First-principles data

Task: estimate the HSE06 result for Si on Al's site next to a vacancy of N in wurtzite AlN (P63mc) (charge -1, spin 1/2, about Cs symmetry, nucleus: Al with 4 N at 1.89 to 1.91 Å, 3.33 Å from the atom with the most spin, mean of 2 alike).
Answer: quadrupole coupling constant C_Q(²⁷Al) -2.40 MHz, EFG asymmetry (V_xx − V_yy)/V_zz 0.81, atomic spin population (Voronoi partitioning) 0.006 electrons, l = 0 projected spin population in the atom's PAW sphere 0.002 electrons and PAW-sphere p spin population of the atom 0.002 electrons